Ba₂LaSbO₆ (R3̄), at T = 300 K by r²SCAN -> phonon frequency below which 50% of the heat is carried 125 cm^-1, phonon frequency below which 90% of the heat is carried 386 cm^-1